DFT results

Formula  System  Theory  Remark  Result
Y substituting for Ti at the C49-TiSi2(021)/Si(110) interface  1.19×10¹⁴ cm⁻²  DFT (r2SCAN)  the contact is strongly strained; an idealized interface; this method failed its lab check  segregation energy (from the interior of C49-TiSi2) -1.80 eV
substitutional In at the SiO2/Si(001) interface, Si site, rough interface model  0.42×10¹⁴ cm⁻²  DFT (r2SCAN)  an idealized interface; this method failed its lab check  segregation energy (from the interior of Si) -0.45 eV
Sb in place of Ge or Si at the interface of SiO2 on Si0.75Ge0.25(001)  1.66×10¹⁴ per cm²  DFT (r2SCAN)  the reference site may not be converged; an idealized interface; this method failed its lab check  segregation energy (from the interior of Si0.75Ge0.25) 0.13 eV
NiSi(100)/Si(111) contact with P dopant atoms on interfacial Si sites  0.65×10¹⁴ cm⁻²  DFT (r2SCAN)  the contact is strongly strained; the reference site may not be converged; an idealized interface; this method failed its lab check  segregation energy (from the interior of Si) -0.64 eV; segregation energy (from the interior of NiSi) -0.48 eV
cadmium substituted for aluminum or gallium at the interface between Al0.25Ga0.75As and the GaAs(001) substrate  1.56×10¹⁴ cm⁻²  DFT (r2SCAN)  -  segregation energy (from the interior of GaAs) 0.01 eV; segregation energy (from the interior of Al0.25Ga0.75As) -0.02 eV; partition energy (inside Al0.25Ga0.75As less inside GaAs) 0.02 eV
tin substituted for germanium or silicon at the interface of Si0.5Ge0.5 grown on Si(001)  1.69×10¹⁴ cm⁻²  DFT (r2SCAN)  the alloy is an ordered stand-in  segregation energy (from the interior of Si) -0.04 eV; segregation energy (from the interior of Si0.5Ge0.5) -0.01 eV; partition energy (inside Si0.5Ge0.5 less inside Si) -0.03 eV; shift of the band offsets (Si0.5Ge0.5 less Si) 0.00 eV
Bi in place of N at the interface of In0.25Ga0.75N on GaN(0001)  2.85×10¹⁴ per cm²  hybrid DFT (HSE06)  -  segregation energy (from the interior of GaN) -0.66 eV; segregation energy (from the interior of In0.25Ga0.75N) -0.07 eV; partition energy (inside In0.25Ga0.75N less inside GaN) -0.59 eV
Ge in place of Si at the interface of NiSi(100) on Si(111)  0.65×10¹⁴ per cm²  DFT (r2SCAN)  the contact is strongly strained; an idealized interface; this method failed its lab check  segregation energy (from the interior of Si) -0.01 eV; segregation energy (from the interior of NiSi) -0.44 eV
interstitial fluorine segregated at the NiSi(212)/Si(001) interface  1.69×10¹⁴ cm⁻²  DFT (r2SCAN)  another sort of site lies lower; the contact is strongly strained; a lone dopant may differ; an idealized interface; this method failed its lab check  segregation energy (from the interior of Si) -1.56 eV; segregation energy (from the interior of NiSi) -3.09 eV; partition energy (inside NiSi less inside Si) 1.53 eV
Zn in place of Si at the interface of GaP on Si(001)  1.69×10¹⁴ per cm²  hybrid DFT (HSE06)  -  segregation energy (from the interior of Si) -0.94 eV
S in place of Si at the interface of CoSi2(111) on Si(111), type A  1.95×10¹⁴ per cm²  hybrid DFT (HSE06)  a nearly equal site gives another shift; the contact is strongly strained; a lone dopant may differ; an idealized interface; the same calculation in r2SCAN failed its lab check  segregation energy (from the interior of CoSi2) -0.08 eV
interstitial O at the Si0.75Ge0.25/Si(110) interface  1.19×10¹⁴ cm⁻²  hybrid DFT (HSE06)  the alloy is an ordered stand-in  segregation energy (from the interior of Si) -0.11 eV; segregation energy (from the interior of Si0.75Ge0.25) -0.01 eV; partition energy (inside Si0.75Ge0.25 less inside Si) -0.10 eV; shift of the band offsets (Si0.75Ge0.25 less Si) -0.01 eV
bismuth substituted for arsenic or phosphorus at the interface between In0.5Ga0.5P and the GaAs(001) substrate  1.56×10¹⁴ cm⁻²  hybrid DFT (HSE06)  -  segregation energy (from the interior of GaAs) 0.00 eV; segregation energy (from the interior of In0.5Ga0.5P) -0.14 eV; partition energy (inside In0.5Ga0.5P less inside GaAs) 0.14 eV; shift of the band offsets (In0.5Ga0.5P less GaAs) 0.00 eV
F as an interstitial at the interface of NiSi2(001) on Si(001)  0.84×10¹⁴ per cm²  DFT (r2SCAN)  another sort of site lies lower; an idealized interface; this method failed its lab check  segregation energy (from the interior of Si) -1.15 eV; segregation energy (from the interior of NiSi2) -2.40 eV; shift of the electron barrier (doped less clean) 0.09 eV
boron substituted for aluminum or gallium at the interface between AlN and the GaN(0001) substrate  0.71×10¹⁴ cm⁻²  DFT (r2SCAN)  -  segregation energy (from the interior of GaN) 0.00 eV; segregation energy (from the interior of AlN) -0.53 eV; shift of the band offsets (AlN less GaN) 0.03 eV
substitutional As on the Ge site at the GeO2/Ge(001) interface  1.55×10¹⁴ cm⁻²  DFT (r2SCAN)  a nearly equal site gives another shift; an idealized interface; this method failed its lab check  segregation energy (from the interior of Ge) -0.07 eV
Er3Si5(0001)/Si(111) contact with Se dopant atoms on interfacial Si sites  1.3×10¹⁴ cm⁻²  DFT (r2SCAN)  a lone dopant may differ; an idealized interface; this method failed its lab check  segregation energy (from the interior of Si) -1.73 eV; segregation energy (from the interior of Er3Si5) 0.87 eV; partition energy (inside Er3Si5 less inside Si) -2.60 eV; shift of the electron barrier (doped less clean) -0.03 eV
Cl as an interstitial at the interface of SiO2 on Si0.75Ge0.25(001)  1.66×10¹⁴ per cm²  hybrid DFT (HSE06)  another sort of site lies lower; a nearly equal site gives another shift; this method puts another site lower; a lone dopant may differ; an idealized interface; this method failed its lab check  segregation energy (from the interior of Si0.75Ge0.25) -1.92 eV
B substituting for Si at the C54-TiSi2(010)/Si(001) interface  1.35×10¹⁴ cm⁻²  hybrid DFT (HSE06)  another sort of site lies lower; the contact is strongly strained; the reference site may not be converged; an idealized interface; the same calculation in r2SCAN failed its lab check  segregation energy (from the interior of Si) -1.20 eV; segregation energy (from the interior of C54-TiSi2) -2.22 eV; partition energy (inside C54-TiSi2 less inside Si) 1.03 eV